crystal & case & theory & remark & result \\
\hline
Zr on Ni's site in amorphous Ni50Zr50 & mean over sites & r2SCAN & not checked against measurements; a learned potential made the glass; only 1 site gave a value; sites were chosen for an easy hop of the host's atom & binding energy with an adjacent nickel vacancy, positive when binding is favorable 0.09 eV; barrier to jump into a neighbouring Ni vacancy 0.06 eV \\
W substituted at the Ni position in non-crystalline Ni55W45 & unweighted average over sites & RPBE on r2SCAN geometries & not checked against measurements; a learned potential made the glass; only 2 sites gave a value; sites were chosen for an easy hop of the host's atom & binding energy with an adjacent nickel vacancy, positive when binding is favorable 0.00 eV \\